## regular Al-Sn bond near the interface of amorphous Al2O3 on SnO(001), 0.7 Å into the SnO from interface 1, total charge 0, reaction: Al-Sn + H2O → Al-OH + H-Sn
HSE06+D3(BJ) results
remark: one path at one site in one model; an end point may not be fully relaxed; the reactants have a lower arrangement; not checked against measurements
forward barrier height: 1.93 eV
energy change of the reaction (products minus reactants): 0.51 eV

## a C dangling bond (backed by three C, a C on a Si site of the top layer) near the interface of SiO2 on the polar faces of 4H-SiC (model 4), 0.9 Å into the 4H-SiC from interface 1, the Si face, (0001), of 4H-SiC against SiO2, total charge -1, reaction: C-H + H in a bond of the channel → bare C + H2
r²SCAN results
remark: one path at one site in one model; the bonds that change differ from those named; the same calculation in HSE06 missed its lab check
forward barrier height: 1.65 eV
reverse activation energy: 0.50 eV
energy change of the reaction (products minus reactants): 1.15 eV

## Si dangling bond with two Si and one O back bonds near the Si(001)/Al2O3 interface, 0.6 Å into the Si from interface 1, the upper (001) face of Si against Al2O3, total charge 0, reaction: Si-H → bare Si + H in a nearby bond
RPBE results
remark: one path at one site in one model; more than one step, with one saddle converged; the same calculation in HSE06 missed its lab check
forward barrier height: 2.65 eV
reverse activation energy: 0.74 eV

## near-interface V_O at Si(001)/SiO2, interface model 2, 1.4 Å into the amorphous SiO2 from interface 1, total charge 0, reaction: Si-Si + H2O → Si-OH + H-Si
HISS results
remark: one path at one site in one model; the reactants have a lower arrangement; not checked against measurements
forward barrier height: 1.31 eV
energy change of the reaction (products minus reactants): -1.17 eV